Computed values

SrMn3(AsO4)3 in Imma was studied in r2SCAN+U, where its density of states effective mass for electrons equals 1.7 m0, its electron effective density of states (Nc) at 300 K equals 5.5e+19 cm⁻³, its separation between the lowest conduction band and the next one of the same spin equals 0.82 eV, its m_h equals 5.9 m0, its hole DOS effective mass equals 9.8 m0 and its effective DOS N_v (T = 300 K) equals 7.7e+20 cm⁻³. Within r2SCAN meta-GGA, AuF₆O₃Ru₂ in Cm is found to have a density of states effective mass for electrons of 1.1 m0, an electron effective density of states (Nc) at 300 K of 3e+19 cm⁻³, a separation between the lowest conduction band and the next one of the same spin of 0.56 eV, an energy separation to the opposite-spin conduction band minimum of 0.45 eV, a m_h of 2.3 m0 and a hole DOS effective mass of 2.6 m0.